Simulation summary

MgCdZn2O4 (space group Amm2), (010) surface, 11.8 Å film / r2SCAN+rVV10 (remark: doubtful: it includes the strain energy of another functional's geometry) / surface energy γ 2.73 J m-2